First-principles data

Q: What does HSE06 give for the (100) surface of TiMo2Ga2 [P4/mbm] (6.7 Å film)?
A: The theoretical band gap is 0.00 eV.

Task: estimate the WC result for Ca2MgS3 [Immm].
Answer: theoretical band gap 2.48 eV